Calculated properties

orthorhombic yttrium manganese silicide (YMn4Si2) in Cmmm by r2SCAN meta-GGA -> B0 96 GPa
tetragonal CuLaOS in P4/nmm by r2SCAN meta-GGA -> B0 91 GPa